Calculated properties

[r2SCAN+rVV10] NdLi3OTeSe in P4/nmm: density = 4.76 g/cm³, energy above competing phases = 49 meV/atom
[DFT-r2SCAN] CsB4CN3 in P63/mmc: shear modulus = 51 GPa, Young's modulus = 128 GPa
[r2SCAN0] YBa26PO26 in Fm-3m: formation energy = -2.71 eV/atom
[the study of adsorption in HSE06 (starting from r2SCAN's structures)] L12 Pd3La(111) surface: adsorption energy of H by HSE06 = -0.84 eV, adsorption energy of CO by HSE06 = -1.40 eV, adsorption energy of H less that of CO by HSE06 = 0.56 eV